When a Pt interstitial defect in wurtzite GaN (P6_3mc) (charge +1, spin 1/2, about C1 symmetry, nucleus: Ga with 4 N at 1.89 to 2.10 Å and 1 Pt at 2.45 Å, 2.45 Å from the atom with the most spin) is calculated with PBEsol on HSE06 geometries (remark: the sign means little, as η is near 1), the ⁶⁹Ga quadrupole coupling constant is 33.8 MHz.
We ran rev-vdW-DF2 on the transition state for N diffusion into Co/Si-terminated CoSi(100) (1.3 N atoms/nm², between its most stable site up to 2.15 Å deep and that 2.15 to 4.3 Å deep) and found that its maximum host-atom displacement is 0.67 angstrom and its elastic strain energy stored in the host lattice is 1.64 eV.
When vacancy-trapped iodine in cubic Al (Fm-3m) (I next to 12 Al) is calculated with r²SCAN, the q_Bader(I) is -1.32 e and the iodine atomic volume V from Bader partitioning is 28.3 Å3.
We ran r²SCAN on a pair made of N substituting for O and B substituting for Mg in periclase (MgO) (charge 0) (remark: such values missed their lab check, which had only other elements; the frozen core may make Mg's shifts 10 to 20% too large) and found that its initial-state Mg 2p core-level binding-energy shift relative to the perfect crystal, averaged over 2 atoms 2.1 Å from the defect center is 0.03 eV, its initial-state Mg 2p core-level binding-energy shift relative to the perfect crystal, averaged over 2 atoms 2.5 Å from the defect center is -0.24 eV, its initial-state shift in Mg 2p core-electron binding energy (ΔCEBE) from its perfect-crystal value, for a single atom 2.9 Å from the defect center is 0.21 eV, its initial-state shift in Mg 2p core-electron binding energy (ΔCEBE) from its perfect-crystal value, for a single atom 3.0 Å from the defect center is 0.33 eV, its initial-state Mg 2p core-level binding-energy shift relative to the perfect crystal, averaged over 2 atoms 4.2 Å from the defect center is 0.43 eV and its initial-state shift in Mg 2p core-electron binding energy (ΔCEBE) from its perfect-crystal value, for a single atom 4.7 Å from the defect center is -0.43 eV.
When substitutional Au in diamond-cubic Ge (at the measured lattice, charge -1) is calculated with r²SCAN (remark: such values missed their lab check; the ground state's spin is unsure; one k-point can split like atoms by about 0.3 eV), the germanium 2p initial-state chemical shift in binding energy, referenced to the perfect lattice and averaged over the 2 atoms in the lower-valued of 2 distinct sets lying 4.1 Å from the centre of the defect is -0.40 eV and the initial-state ΔEB(Ge 2p) w.r.t. perfect crystal (one atom at r = 4.1 Å from defect center, higher-valued of 2 site types at this r) is -0.33 eV.
When an Ag interstitial defect in YAG (Y3Al5O12) is calculated with r²SCAN (remark: this charge state isn't settled), the nearest-neighbor Ag-O distance (charge state +4) is 1.91 angstrom.
We ran harmonic transition-state theory on r2SCAN+rVV10//rev-vdW-DF2 on *CH3CH2I → *CH3CHI + *H on Ir(111) predosed with chlorine to 7.8 atoms nm⁻² (1.03 nm² cell) (remark: the same calculation in rev-vdW-DF2 missed its lab check on clean surfaces' barriers; the barrier may be too high, as the path starts above the reactants' lowest state; the layer rearranges into a higher form than its reference, and a lower one may exist; the search may have missed a lower arrangement of the layer) and found that its decadic logarithm of the forward rate coefficient in s⁻¹ at 200 °C is -3.2, its decadic logarithm of the forward rate coefficient in s⁻¹ at 300 °C is -0.5, its decadic logarithm of the forward rate coefficient in s⁻¹ at 400 °C is 1.4, its log10 of the reverse reaction rate per site in s⁻¹ at unit coverages and 300 °C is 6.5 and its decadic logarithm of the reactive sticking coefficient at 300 °C in the absence of blocking by the layer is -12.6.
We ran GGA-PBEsol on Zn3 adsorbed on single-layer 1T-PtSe2 (unreacted with the surface) (remark: the same calculation in r2SCAN+rVV10 missed its lab check) and found that its heaped or upright form energy, taken relative to the flat-lying form is -0.02 eV.
When an O vacancy near the interface of SiO2 on the polar faces of Al0.25Ga0.75N (1.1 Å into the amorphous SiO2 from interface 2, the N face, (000-1), of Al0.25Ga0.75N against SiO2, total charge 0, reaction: Si-Si + H2 → Si-H + H-Si) is calculated with r2SCAN+rVV10 (remark: one path at one site in one model; not checked against measurements), the Ea,fwd is 2.42 eV, the reverse activation energy is 1.75 eV and the energy change of the reaction (products minus reactants) is 0.66 eV.
When an ordered monolayer of the carboxylic acid C19H38O2 (R-COOH → RCOO* + ½ H2, R = octadecyl) on bare WC(0001), ending in W (3.9 molecules per nm², 2 per cell) is calculated with BEEF-vdW on rev-vdW-DF2 geometries (remark: not checked against measurements; a carboxylate has bent over, and binds through its carbon too), the per-molecule reaction energy ΔEr (from the uncoated surface and gaseous reactant, ΔEr < 0 favorable) is -2.74 eV.
We ran r2SCAN+rVV10 on a slab of Pca2_1 Hf0.5Zr0.5O2(111) in contact on both sides with the (111) surface of short-circuited rhodium electrodes (6 cation planes thick, ordered alloy, fcc Rh strained to fit the film, abrupt single-domain model, polarization counted from cubic fluorite, with 1/2 N added for each outermost cation at its top interface, polarized toward the top interface) (remark: not checked against measurements) and found that its zero-field OOP polarization of the mid-film geometry (ref. cubic fluorite) is 36.2 μC cm⁻², its electric flux density D at mid-thickness of the film is 37.0 μC cm⁻², its perpendicular strain ε⊥ at the centre of the film, measured from bulk with the same in-plane lattice is -0.1 % and its mean cation–anion relative polar displacement along the plane normal in the bulk is 0.17 angstrom.
We ran r²SCAN on an O atom (bonded to 3 Ga; 3.87 Å from the defect) at interstitial H (charge +1; as a hydroxyl; nearest metals Ga at 2.2 Å, Ga at 2.4 Å, Ga at 2.6 Å, Ga at 3.1 Å and Zn at 3.3 Å) in amorphous gallium-zinc oxide (2:1 Ga:Zn) (remark: not checked against measurements; a learned potential made the glass; without the cell's charged background, about 0.2 eV higher per unit of positive charge; with the core hole its sign may differ) and found that its ΔEB(O 1s, initial state) with respect to the pristine-film O average is 0.19 eV and its defect-induced initial-state shift in the O 1s binding energy of the same atom is -0.01 eV.